{"compound": "Cr2Os7C", "space_group": "P-6m2", "method": "DFT-r2SCAN", "formation energy [eV per atom]": 0.05}
{"compound": "TaNbO4", "space_group": "C2/m", "method": "DFT-r2SCAN", "lattice thermal conductivity in its best direction at 300 K by the Boltzmann equation in r2SCAN [W/(m K)]": 14.79}